With r²SCAN, we obtain for tetragonal Cu2BiLaO2S2 in P4mm a one-dimensional r.m.s. amplitude of vibration of lanthanum atoms at 298 K of 0.078 Å, a one-dimensional r.m.s. amplitude of vibration of bismuth atoms at 298 K of 0.085 Å, a one-dimensional r.m.s. amplitude of vibration of copper atoms at 298 K of 0.164 Å, a one-dimensional r.m.s. amplitude of vibration of oxygen atoms at 298 K of 0.086 Å and a one-dimensional r.m.s. amplitude of vibration of sulfur atoms at 298 K of 0.098 Å. Calculations on MnP-type zirconium monotelluride in Pnma with r²SCAN yield a one-dimensional r.m.s. amplitude of vibration of zirconium atoms at 298 K of 0.076 Å and a one-dimensional r.m.s. amplitude of vibration of tellurium atoms at 298 K of 0.076 Å. With r2SCAN+U, we obtain for perovskite rubidium manganese fluoride in Pm-3m a one-dimensional r.m.s. amplitude of vibration of rubidium atoms at 298 K of 0.117 Å, a one-dimensional r.m.s. amplitude of vibration of manganese atoms at 298 K of 0.081 Å and a one-dimensional r.m.s. amplitude of vibration of fluorine atoms at 298 K of 0.125 Å. Calculations on cubic Al4CoZnO8 in F-43m with r2SCAN+U yield a one-dimensional r.m.s. amplitude of vibration of zinc atoms at 298 K of 0.064 Å, a one-dimensional r.m.s. amplitude of vibration of cobalt atoms at 298 K of 0.062 Å, a one-dimensional r.m.s. amplitude of vibration of aluminum atoms at 298 K of 0.058 Å and a one-dimensional r.m.s. amplitude of vibration of oxygen atoms at 298 K of 0.062 Å.